First-principles data

r²SCAN predicts that Ag$_{3}$O$_{2}$F$_{2}$ (space group C2/m) has an elastic modulus c$_{44}$ of 18.3 GPa, an elastic modulus c$_{55}$ of 20.1 GPa, an elastic modulus c$_{66}$ of 10.2 GPa, an elastic modulus c$_{15}$ of -8.0 GPa, an elastic modulus c$_{25}$ of -11.4 GPa and an elastic modulus c$_{35}$ of -0.9 GPa.

r2SCAN+rVV10 gives RbK2AgBr4 (space group Cmcm) an electron effective mass m* of 0.44 m_e.